Simulation summary

Calculations on a C atom (bonded to 2 H, C and Al, and to Mo of the surface; one of 3 alike) of intact adsorbed AlEt3 on clean Mo(110) (adsorbed at an areal density of 0.89/nm²) with RPBE ΔSCF on r²SCAN+rVV10 geometries (remark: not checked against measurements; at best metastable, as a reacted form is lower) yield a core-level C 1s binding-energy shift (relative to C bonded to 2 H, C and Al in gaseous AlEt3, after adding the adsorbate-free surface's work function) of -1.27 eV.
Calculations on an O atom (neighbours Ga at 1.90 Å (which has 4 O), Ga at 1.90 Å (4 O), Zn at 2.09 Å (4 O), Zn at 2.20 Å (5 O); 2.72 Å from the defect) at an O vacancy (charge +2; the missing O was bonded to 1 Ga and 3 Zn; nearest metals Zn at 2.1 Å, Zn at 2.6 Å, Zn at 2.7 Å, Ga at 2.9 Å and In at 3.5 Å) in non-crystalline InGaZnO4 with DFT-r2SCAN (remark: not checked against measurements; a learned potential made the glass; without the cell's charged background, about 0.2 eV higher per unit of positive charge; with the core hole its sign may differ) yield an initial-state O 1s binding-energy shift (relative to its element's mean in the defect-free film) of 0.30 eV and an initial-state O 1s binding-energy shift (relative to the same atom without the defect) of 0.84 eV.